At the DFT (PBEsol) level, FeNbB (P-62m) shows an average DOS within approximately ±0.2 eV of the Fermi level of 0.684 states/eV per atom and a degree of spin polarisation around EF of -0.58 %.

According to r2SCAN meta-GGA, dolomite-type MnB2SnO6 has a largest atomic spin magnetic moment of 4.600 μ_B.

According to PBE+U, CoBi2VO6 (C2/c) has an a-axis length of 9.716 Å, a b-axis lattice constant of 5.562 Å, a cell length c of 9.897 Å and a lattice angle β of the conventional cell of 109.1 deg.

According to WC, HfSi2O6 (C222) (biaxial ε∥ = -0.8%, (100) plane) (remark: doubtful) has a harmonic mean of the directional hole effective masses of 1.892 m_0.